The 10 non-hydroxyl O atoms (those within 4 Å of the defect) at interstitial H (charge -1; as a hydroxyl; nearest metals Ga at 2.2 Å, Zn at 2.4 Å, In at 2.7 Å, Ga at 2.8 Å and Zn at 2.9 Å) in low-density a-InGaZnO$_{4}$ model with ρ = 5.53 g·cm⁻³ was studied in DFT-r2SCAN (remark: not checked against measurements; a learned potential made the glass; metals trap two of the electrons, and in HSE06 such forms are almost never as stable as charge +1; includes a lasting rearrangement of the glass; without the cell's charged background, about 0.2 eV higher per unit of positive charge), where its mean initial-state O 1s core-level shift (CLS) in binding energy vs. the same atoms without the defect equals -0.13 eV.